r2SCAN+rVV10 gives a Fe atom occupying a Mn lattice site (FeMn) in manganese iodide (MnI₄) (P-1, #2) (1 out of 6) (remark: doubtful: the moment doesn't fit the electron count, so bands are partly filled on this k-mesh) a net spin moment of the cell of 19.25 μB and a largest spin moment on one atom of 3.782 μB. DFT-HSE06 predicts that a neutral Cr vacancy defect (VCr) in tantalum chromium boride (Ta₂CrB₆) (P6/mmm, #191) (36-atom supercell) (remark: doubtful) has a net spin moment of the cell of 6.149 μB and a largest spin moment on one atom of 2.293 μB. DFT-PBEsol gives a neutral Br vacancy defect (VBr) in MgRb₂Cl₂Br₂ (I4/mmm, #139) (35-atom supercell) a net spin moment of the cell of 0.999 μB and a largest spin moment on one atom of 0.064 μB. DFT-PBEsol predicts that a Co atom occupying a Pd lattice site (CoPd) (10-fold site) in intermetallic CaPd₁₂ (P6/mmm, #191) (1 out of 36) (remark: doubtful) has a net spin moment of the cell of 3.805 μB. DFT-r2SCAN gives a neutral Ge vacancy defect (VGe) in Mg₈SiGe₃ (Pm-3m, #221) (24-atom supercell) (remark: doubtful: the moment doesn't fit the electron count, so bands are partly filled on this k-mesh) a net spin moment of the cell of 0.875 μB and a largest spin moment on one atom of 0.015 μB. DFT (LDA) gives a neutral Bi vacancy defect (VBi) in a sheet of calcium bismuth sulfide (CaBi₂S₄) (28-atom supercell) a net spin moment of the cell of 1 μB and a largest spin moment on one atom of 0.417 μB. DFT (LDA) gives a Si atom occupying an As lattice site (SiAs) in potassium calcium magnesium arsenide (K₂CaMgAs₂) (P-4m2, #115) (1 out of 8) a net spin moment of the cell of 1 μB and a largest spin moment on one atom of 0.190 μB. DFT-PBEsol gives As substituting for Te (site 1 of 2) in Ag2Ga2STe3 (C2) (1 in 12) (remark: doubtful: the moment doesn't fit the electron count, so bands are partly filled on this k-mesh) a net spin moment of the cell of 0.819 μB and a largest spin moment on one atom of 0.161 μB. r2SCAN+D3(BJ) predicts that a Cu atom occupying a Hg lattice site (CuHg) (site 2 of 2) in magnesium mercury zinc sulfide (MgHg₂ZnS₄) (P3m1, #156) (1 out of 8) (remark: doubtful: the moment doesn't fit the electron count, so bands are partly filled on this k-mesh) has a net spin moment of the cell of 0.556 μB and a largest spin moment on one atom of 0.201 μB. DFT-r2SCAN gives a Na atom occupying a Sr lattice site (NaSr) in scheelite-type MoSrO₄ (I4₁/a, #88) (1 out of 8) a net spin moment of the cell of 0.995 μB and a largest spin moment on one atom of 0.065 μB. DFT (LDA) gives a neutral Tl vacancy defect (VTl) in osmium thallium chloride (OsTlCl₆) (R-3m, #166) (32-atom supercell) (remark: doubtful) a net spin moment of the cell of 0.003 μB and a largest spin moment on one atom of 1.490 μB. rMS-RPBEl gives a Cu atom occupying a Zn lattice site (CuZn) in wurtzite-kesterite ZnAg₂SiS₄ (1 out of 4) a net spin moment of the cell of 0.996 μB and a largest spin moment on one atom of 0.284 μB. N12 gives Pb substituting for Ge in orthorhombic CuGeO3 (Pmma) (1 in 8) (remark: not the ground state; doubtful: the moment doesn't fit the electron count, so bands are partly filled on this k-mesh) a net spin moment of the cell of 4.787 μB and a largest spin moment on one atom of 0.504 μB. DFT-r2SCAN predicts that a Se atom occupying an O lattice site (Se(O)) (site 2 of 2) in trirutile VTa₂O₆ (1 out of 24) (remark: not the ground state) has a net spin moment of the cell of 12 μB and a largest spin moment on one atom of 2.288 μB. TM predicts that a Cu atom occupying a Sn lattice site (CuSn) in ilmenite-type SnCaO₃ (1 out of 6) has a net spin moment of the cell of 1 μB and a largest spin moment on one atom of 0.441 μB. revTPSS gives a Mn atom occupying a Rh lattice site (MnRh) in potassium rhodium selenide (KRhSe₂) (R3m, #160) (with 25% manganese) a net spin moment of the cell of 4 μB and a largest spin moment on one atom of 3.913 μB.